Computed values

Compound & Symmetry & System & expt. & Functional & Remark & Result \\
\hline
MgCrF$_{6}$ & R$\bar{3}$ & - & - & r2SCAN & - & total magnetic moment per atom 0.25 μB per atom \\
Nb$_{3}$Pd$_{2}$ & I4/mmm & biaxially strained by +3% in the (001) plane & unstrained Nb0.6Pd0.4 (alloy, α-Mn type, I-43m): density = 10.2 g/cm³ & r2SCAN & - & lattice parameter a 2.878 Å; lattice constant c 20.66 Å; density ρ 9.540 g/cm^3; mean NN distance 2.861 Å; distance from palladium to the closest atom in its first coordination shell 2.852 Å; maximum first-shell bond length around palladium 2.878 Å \\
MgAsTe & Pmn2$_{1}$ & - & - & r2SCAN & - & density ρ 4.868 g/cm^3; mean NN distance 2.579 Å; lattice parameter a 3.732 Å; length of lattice vector b 5.888 Å; lattice constant c 7.041 Å; mean bond length between the Mg site and its 6 nearest neighbours 2.863 Å \\
AgCu2AsTe4 & I-42m & - & - & HSE06 & doubtful & computed direct gap E$_{g}$,dir 0.292 eV \\